First-principles data

formula & symmetry & system & functional & electron effective mass [mₑ] \\
\hline
calcium molybdenum oxide & P4/nbm, no. 125 & - & GGA-PBEsol & 1.63 \\
BiSb3Te6 & Pm, no. 6 & sheet, 1L & r2SCAN+D3(BJ) & 0.11 \\